Ba2Mg2Ga in P-1, no. 2, cadmium-for-gallium substitution (Cd_Ga), 1/6 substitution by HISS -> D(E) averaged from about 0.4 eV below to about 0.4 eV above EF 0.563 states/eV per atom
Hf2NiAl3 in R-3m, no. 166 by WC -> D(E) averaged from about 0.4 eV below to about 0.4 eV above EF 0.802 states/eV per atom